{"compound": "substitutional nitrogen impurity (N_O) in an amorphous oxide of In and Ga in the atomic ratio 1:5", "system": "at an O site with original Ga–O bond lengths of 1.84, 1.85 and 2.14 Å", "method": "HISS", "remark": "a learned potential made the glass; not checked against measurements, and a related check on crystals missed; a single hole may be bound too weakly; one site in one model", "effective correlation energy U [eV]": 0.66}
{"compound": "H_i in the interface region of Al2O3 on In-terminated InP(001)", "system": "4.4 Å into the amorphous Al2O3 from interface 1, the upper cation-terminated (001) face of InP against Al2O3, bonded to 1 O at charge +1, bonded to 2 Al at charge -1", "method": "HISS", "remark": "one site in one model; its depth differs with its charge; the same calculation in HSE06 missed its lab check", "effective correlation energy U (charge 0) [eV]": -3.78}
{"compound": "oxygen interstitial close to the SiO2/Si3N4 interface", "system": "d = 0.5 Å from interface 2 into a-SiO2, bonding: 2 Si (q = +2), 2 Si (q = -2)", "method": "TASK", "remark": "one site in one model; includes a wider rearrangement of the stack; the defect moves or rebonds away from this site; not converged with the cell's size; the same calculation in HSE06 missed its lab check", "effective correlation energy U (charge +1) [eV]": 0.62}
{"compound": "interstitial oxygen near the 4H-SiC(11-20)/SiO2 interface", "system": "1.7 Å into the 4H-SiC from interface 2, bonded to 3 Si at charge +2, bonded to 1 C + 1 Si at charge -2", "method": "TASK", "remark": "one site in one model; includes a wider rearrangement of the stack; the defect moves or rebonds away from this site; the same calculation in HSE06 missed its lab check", "effective correlation energy U (charge 0) [eV]": 2.32}
{"compound": "germanium vacancy close to the Ge(001)/SiO2 interface", "system": "0.8 Å into the Ge from interface 1, at a site bonded to 2 Ge + 2 O", "method": "HISS", "remark": "one site in one model; includes a wider rearrangement of the stack; the carrier is trapped on other atoms nearby; not converged with the cell's size; the same calculation in HSE06 missed its lab check", "effective correlation energy U (charge 0) [eV]": 0.50}
{"compound": "interstitial H near the interface of Al2O3 on Ge(001)", "system": "0.9 Å into the amorphous Al2O3 from interface 1, the upper (001) face of Ge against Al2O3, bonded to 1 O at charge +1, bonded to 1 O at charge -1", "method": "r2SCAN meta-GGA", "remark": "one site in one model; includes a wider rearrangement of the stack; the H stays a proton, with its electrons on the stack's own atoms; the same calculation in HSE06 missed its lab check", "effective correlation energy U (charge 0) [eV]": -0.40}
{"compound": "O vacancy near the interface of a-Al2O3 on In2O3(001) in the bixbyite (Ia-3) structure", "system": "bixbyite In2O3, 4.8 Å from interface 2, In CN = 4", "method": "HSE06 hybrid DFT", "remark": "one site in one model; not converged with the cell's size; this method missed its lab check", "effective correlation energy U (charge +1) [eV]": 0.03}
{"compound": "Ga substituting for Si near the a-SiO2/a-InGaZnO4 interface", "system": "interface 1, depth 1.3 Å into a-SiO2, 4 oxygen neighbors", "method": "HISS", "remark": "one site in one model; involves a charge at which the stack's own anions bond to each other; the same calculation in HSE06 missed its lab check", "effective correlation energy U (charge 0) [eV]": -0.67}
{"compound": "Si vacancy near the SiO2/relaxed Si0.5Ge0.5(001) interface", "system": "d_int = 8.9 Å in Si0.5Ge0.5 (interface #2), 1NN shell: 2 Ge, 2 Si", "method": "r2SCAN meta-GGA", "remark": "one site in one model; a nearby site is lower; a lower state of another sort isn't counted; not converged with the cell's size; the same calculation in HSE06 missed its lab check", "effective correlation energy U (charge -2) [eV]": 0.45}
{"compound": "Ga on Al's site near the interface of amorphous Al2O3 on amorphous InGa3Zn2O8", "system": "0.3 Å into the amorphous Al2O3 from interface 2, at a site bonded to 4 O", "method": "r2SCAN meta-GGA", "remark": "one site in one model; involves a charge at which the stack's own anions bond to each other; the same calculation in HSE06 missed its lab check", "effective correlation energy U (charge +1) [eV]": -0.08}
{"compound": "As on Al's site near the interface of Al2O3 on cation-terminated In0.5Ga0.5As(001)", "system": "3.2 Å into the amorphous Al2O3 from interface 1, the upper cation-terminated (001) face of In0.5Ga0.5As against Al2O3, at a site bonded to 4 O", "method": "HSE06 hybrid DFT", "remark": "one site in one model; not converged with the cell's size; this method missed its lab check", "effective correlation energy U (charge +1) [eV]": -2.18}
{"compound": "O vacancy near the amorphous La2O3/amorphous HfO2 interface", "system": "0.5 Å from interface 1 in a-HfO2, coordinated by 2 Hf and 2 La", "method": "HSE06 hybrid DFT", "remark": "one site in one model; this method missed its lab check", "effective correlation energy U (charge 0) [eV]": 0.67, "effective correlation energy U (charge -1) [eV]": 0.12}